Computed values

amorphous InGaZnO4 (cooled at 270 K/ps), O atom (bonded to 1 In and 2 Ga; 3.11 Å from the defect) at interstitial H (charge -1; as a hydroxyl; nearest metals Ga at 2.5 Å, Ga at 2.6 Å, Zn at 2.6 Å, In at 2.7 Å and Ga at 2.8 Å) | DFT-r2SCAN (remark: such values missed their lab check; a learned potential made the glass; it may ionize in a larger cell; metals trap two of the electrons, and in HSE06 such forms are almost never as stable as charge +1; includes a lasting rearrangement of the glass) | nuclear quadrupole coupling constant C_Q of ¹⁷O: 4.56 MHz | asymmetry parameter of the nuclear quadrupole interaction: 0.62